First-principles data

crystal & space group & case & theory & result \\
\hline
Na2PtBr6 & P-3 & - & r2SCAN+rVV10 & average volume per atom 29.6 Å^3/atom \\
tetragonal Bi$_{4}$PbHg$_{3}$Li$_{2}$ & P4/mmm & wavelength: 633, thickness: 10 & PBEsol & colour coordinate a* 1; CIELAB b* 2; C* value in CIELAB colour space 2; fraction of incident solar radiation absorbed by a flat surface 11 %; daylight transmittance at a film thickness of 10 nm 27 %; spectral width of the hyperbolic region 0.00 eV \\
cubic Pt$_{6}$Na$_{5}$Ge$_{6}$ & Im$\bar{3}$m & - & r2SCAN & average volume per atom 18.9 Å^3/atom \\
alpha-TeO$_{2}$ & P4$_{1}$2$_{1}$2 & temperature: 300, bands: hse06, carriers: holes, doping: 19 & strained cells' stresses (r2SCAN) & longitudinal elastic constant supplied to AMSET 67 GPa \\